1. InGaAlSb3 in Pm: SevenNet-0 (machine-learned potential) relative energy vs. I4mm ordering -3.083 meV atom⁻¹